Simulation summary

| Crystal | Symmetry | Theory | Calculated band gap [eV] |
|---|---|---|---|
| LiSiN | Cmcm | HSE06 | 0.00 |